Simulation summary

| Formula | Method | Calculated band-gap energy [eV] | observed |
|---|---|---|---|
| kesterite copper zinc tin sulphide | HSE | 1.43 | - |
| kesterite CZSiS | r²SCANh | 2.86 | Cu2ZnSiS4 (orthorhombic, wurtzite-derived, Pmn21): band gap = 3.04 eV |